Computed values

[DFT-r2SCAN] SnSi2CGe2 in P3m1, -1% uniaxial strain along [0001]: strain energy per atom = 1.307 meV atom⁻¹, axial stress under uniaxial loading (tensile positive) = -2.075 GPa
[DFT-PBE] hexagonal trisodium antimonide, -0.8% biaxial strain in the (0001) plane: strain energy per atom = 0.693 meV atom⁻¹, mean biaxial stress (tension positive) = -0.470 GPa
[DFT-PBE] HfTiGe2 in Pmma, -3.6% uniaxial strain along [001] (remark: doubtful): strain energy per atom = 6.918 meV atom⁻¹, axial stress under uniaxial loading (tensile positive) = -3.247 GPa
[PBE+D3(BJ)] cubic Cs2SnI6 (cesium hexaiodostannate(IV)) in Fm-3m, +1% uniaxial strain along [001]: strain energy per atom = 0.045 meV atom⁻¹, axial stress under uniaxial loading (tensile positive) = 0.055 GPa